Simulation summary

| crystal | case | theory | remark | result |
|---|---|---|---|---|
| cleavage of the In–N bond by aqueous HF2⁻ in the In(OH)2(H2O)-NHIn(OH)2(H2O) cluster model of InN | 3 additional explicit water molecules, 1 M etchant, pathway in which the metal first binds the incoming group | ωB97M-V/C-PCM//B3LYP-D4 | this method missed its lab check; includes the metal's uptake of water; the metal may hold too few waters; forms with a further bridge, which can be much lower, were left out | free energy of the pre-reaction complex with respect to the isolated reactants at 25 °C -49.9 kJ mol⁻¹; first transition-state free energy referenced to the reactants at infinite separation (indium–fluorine bond formation, 25 °C) -38.9 kJ mol⁻¹; ΔG(INT1) at 25 °C relative to separated reactants (scissile bond intact, incoming non-water ligand coordinated to the metal) -72.2 kJ mol⁻¹; ΔG_TS2 relative to the free reactants (In-F bond forming, T = 25 °C) -20.0 kJ mol⁻¹; ΔG(IM2) relative to isolated reactants (bond unbroken, new metal-bound group other than H₂O, T = 25 °C) -91.3 kJ mol⁻¹; TS3 free energy vs. free reactants (In-N bond rupture, 25 °C) -13.6 kJ mol⁻¹ |
| Si-N bond scission by aqueous HF in Si(NH2)(OH)2-NHSiH3 (a model cluster for Si3N4) | plus 3 explicit H2O, etchant conc. 1 M, proceeding associatively | LC-ωPBE-D3(BJ)/SMD//B3LYP-D4 | this method missed its lab check | free energy of the pre-reaction complex with respect to the isolated reactants at 25 °C -2.3 kJ mol⁻¹; first transition-state free energy referenced to the reactants at infinite separation (silicon–fluorine bond formation, 25 °C) 18.7 kJ mol⁻¹; Gibbs free energy at 25 °C of adduct intermediate Int1 referenced to the infinitely separated reactants -43.9 kJ mol⁻¹; free energy of intermediate 2 (an adduct) with respect to the isolated reactants at 25 °C 13.1 kJ mol⁻¹; Int3 adduct free energy vs. free reactants (25 °C) -7.9 kJ mol⁻¹; ΔG(TS4) vs. separated reactants (Si–N cleavage, 25 °C) 3.3 kJ mol⁻¹ |
| aqueous oxidation of the Ge-Ge bond of GeH(GeH3)(SiH3)-GeH3 (a cluster model of SiGe) by peracetic acid | etchant conc. 1 M, single-step oxidation, 3 added explicit H₂O | ωB97M-V/SMD//B3LYP-D4 | this method missed its lab check | free energy of the pre-reaction complex with respect to the isolated reactants at 25 °C 21.0 kJ mol⁻¹; product-complex free energy at 25 °C, referenced to the free reactants -321.5 kJ mol⁻¹ |
| aqueous cleavage of the Ge-O bond of Ge(GeH3)3-OGeH3 (a cluster model of germanium's native oxide) by water | model with 3 extra explicit waters, reacting directly in pure water without forming an adduct | ωB97M-V/SMD//B3LYP-D4 | this method missed its lab check | free energy of the pre-reaction complex with respect to the isolated reactants at 25 °C 9.2 kJ mol⁻¹; Gibbs energy at 25 °C of the activated complex (forming Ge···O, breaking Ge···O, transfer of 4 H) minus that of the isolated reactants 100.4 kJ mol⁻¹; product-complex free energy at 25 °C, referenced to the free reactants 21.2 kJ mol⁻¹ |